Simulation summary

BaSrCaH2S2(110) (I4mm, #107) | r2SCAN | ionization potential 4.8 eV
CuTaO3(120) (Pnma, #62) | r2SCAN | ionization potential 5.4 eV
Sr3MgCdSb2Te2 (P2/m), (113) surface | r2SCAN+rVV10 | ionization potential 4.3 eV
Ca2AuO2Cl(0001) (R-3m, #166) | r2SCAN | ionization potential 6.7 eV
GaAl2N3(310) (Cmc2_1, #36) | r2SCAN+rVV10 | ionization potential 5.8 eV
TiS5(010) (Cmcm, #63) | r2SCAN+rVV10 | ionization potential 5.5 eV
Sr2BeAs2 (Ibam), (010) surface | r2SCAN+rVV10 | ionization potential 2.9 eV
SnTa4O11(100) (P2/c, #13) | r2SCAN | ionization potential 6.5 eV
Ag2PbMgS4 (I-4), (100) surface | r2SCAN+rVV10 | ionization potential 5.5 eV
CaLa2SiO6(110) (Cmc2_1, #36) | r2SCAN | ionization potential 4.9 eV
RbDy2CuS4(130) (Cmcm, #63) | r2SCAN+rVV10 (remark: 4f levels left out) | ionization potential 4.4 eV
InPO4(01-12) (P3_121, #152) | r2SCAN | ionization potential 7.7 eV
Y2Mo3O12 (R-3c), (01-12) surface | r2SCAN | ionization potential 8.3 eV
ordered Mg0.3Zn0.7F2(105) (P2/m, #10) | r2SCAN | ionization potential 8.5 eV
CuMoO4-III(010) (P-1, #2) | r2SCAN | ionization potential 8.3 eV
ZrTe3 (P-3m1), (0001) surface | r2SCAN+rVV10 | ionization potential 5.2 eV